Calculated properties

Compound, Space group, System, Theory, Remark, net magnetic moment μ [μB per atom]
RhK2CsO2, I4/mmm, (001)-plane biaxial strain: +2%, SCAN+rVV10, -, 0.33
NbMn2CoO6, P1, -, r2SCAN meta-GGA, -, 0.20
MoV2O6, P-31m, same cell size and shape as Ta2MoO6, vdW-DF2, -, 0.44
NiTeMoO6, P21212, -, TASK, not the ground state, 0.22